We ran MACE-MPA-0 (machine-learned potential) on the (10-10) surface plane of C2NZr3 [P-31m] (14.6 Å thick film) and found that its E_surf is 2.64 J m⁻². When the (11-20) surface of Ge5Si2C [P3m1] (3.8 Å film) is calculated with PET-OMAD-S (machine-learned potential), the E_surf is 0.78 J m⁻². When substitutional Pb on the Al site (site 2 of 5) in ordered W0.5Mo0.5Al5 [P312] (1/30 substitution) is calculated with GGA-PBE, the a is 4.966 Å, the c lattice constant is 8.918 Å, the average distance from the dopant site to its 12 nearest neighbors is 2.912 Å and the ΔV/V (per-atom volumes) is 2.603 %. We ran WC on the (110) surface plane of Co2PdPt [Pmmm] (6.5 Å thick film) and found that its density of electronic states g(E) within roughly 0.2 eV on either side of the Fermi level is 1.210 states/eV per atom, its spin polarisation in the vicinity of the Fermi level is -69.30 % and its largest on-site spin moment is 2.047 μ_B. We ran GGA-PBEsol on substitutional P on the C site in C2Ca-II [C2/c] (1/16 substitution) and found that its energy of substitution is 0.68 eV. We ran PET-OMAD-S+D3(BJ) (machine-learned potential) on ordered Al0.875Ga0.125Te0.375Se0.375S0.25 [Pm] and found that its polycrystalline shear modulus in the Voigt-Reuss-Hill approximation is 14.79 GPa, its Young's modulus E in the Hill approximation is 38.74 GPa, its frequency of the highest optical mode at Γ in the computed cell is 449.1 1/cm, its mixing energy relative to Ga8Te3Se3S2 and Al8Te3Se3S2 in the Pm structure is -6.171 meV per atom and its VRH Poisson's ratio is 0.310. We ran DFT-LDA on a neutral As vacancy defect (site 3 of 5) in Al6As5P [Cm] (24 atoms per supercell, pure elements as reference) and found that its energy of formation is 3.72 eV. When a two-dimensional structure of PtSTe is calculated with GGA-PBEsol, the hole conductivity effective mass (directional harmonic mean) is 0.987 m_e. When BaK [Pm-3m] is calculated with LDA (VWN), the theoretical band-gap energy is 0.00 eV. When Pd substituting for Pt in Pt [Fm-3m] (1 in 27) is calculated with GGA-PBE, the energy of substitution is -0.09 eV. When NiPd2Si8Ti5 [Pm] is calculated with WC (remark: doubtful: it includes the strain energy of another functional's geometry), the mixing energy relative to Ti5Pd3Si8 and Ti5Ni3Si8 in the Pm structure is 10.77 meV per atom. When the (001) surface of Ti4VCN4 [Immm] (22.3 Å film) is calculated with GGA-PBEsol, the average nearest-neighbor distance ⟨dNN⟩ is 2.064 Å, the distance between the top and bottom atomic planes of the slab is 20.73 Å and the shortest interatomic distance is 1.951 Å. We ran r²SCAN+D3(BJ) on substitutional Sb on the Sn site in As2K2Sn [C2/c] (1/6 substitution) and found that its net spin magnetization integrated over the cell is 1 μ_B and its largest on-site spin moment is 0.091 μ_B. We ran GGA-PBE on substitutional P on the Ge site in ordered Si0.75Ge0.25 [Imm2] (1/8 substitution) and found that its energy of substitution is 0.16 eV. When Ni6In2BiSb [Pmm2] is calculated with DFT-LDA, the density of electronic states g(E) within roughly 0.4 eV on either side of the Fermi level is 0.604 states/eV per atom. We ran GGA-PBE on CrFe4 [C2/m] (remark: doubtful) and found that its net spin moment is 1.63 μ_B/atom.